DFT results

Crystal, Space group, System, Functional, Remark, Result
MgZnSi, F-43m, -, r2SCAN+rVV10, -, average DOS within approximately ±0.2 eV of the Fermi level 0.138 states/eV per atom
CaWSeO3, P1, -, optB88-vdW, -, V/N 17 Å^3/atom
TaVMn4Ga2, #139, -, r2SCAN, doubtful, density 8.672 g cm⁻³; ⟨dNN⟩ 2.641 Å; unit cell dimension a 5.985 Å; c lattice constant 6.320 Å; Ta–neighbour distance averaged over the 14 closest atoms 2.815 Å; V–neighbour distance averaged over the 14 closest atoms 2.815 Å
MgHfZnGa, #47, -, HSE06, -, lowest zone-center optical phonon frequency (negative if imaginary) 121.0 cm-1
Ti2MoCN2, I4/mmm, -, PET-OMAD-S (machine-learned potential), -, V/N 10 Å^3/atom
AgNaCdSiS4, I-4, -, Hartree-Fock, -, V/N 25 Å^3/atom
Hf2TiSe3Te3, P3m1, at 1 GPa, PBEsol+DMFT, -, largest screened d-shell local moment in the paramagnetic phase 0.104 μ_B; max. d-shell μ_inst 1.531 μ_B; quasi-particle mass in units of the bare band mass 1.088
Zr3TiSe2Te6, #10, "+2% biaxial strain in the (001) plane, other dimensions held", mBEEF, -, calculated Eg 0.0 eV
Co2AuSi2, #127, -, PBEsol, -, heat of formation -0.4 eV per atom
HfZrCS, #160, -, SevenNet-0 (machine-learned potential), -, C44 65.71 GPa; Hill-averaged Poisson ratio 0.305; vL (polycrystal) 5.500 km s⁻¹; transverse acoustic velocity vT in polycrystalline form 2.912 km s⁻¹; θD from elastic constants 390.5 K
InB3P4, Cm, -, OFR2, -, V/N 15 Å^3/atom
Ca4NPSe, Cmcm, -, PBEsol, -, heat of formation -1.4 eV per atom